Calculated properties

Calculations on the bound Cl–vacancy pair, with the vacancy on the Al site, in AlRu [No. 221] (Cl with 8 Ru and 6 Al neighbors) with DFT-r2SCAN yield a minimum Cl-Ru distance of 2.42 Å, a minimum Cl-Al distance of 3.10 Å and a d(Cl–V_Al) with the vacancy at the nearest ideal Al site of 0.00 Å.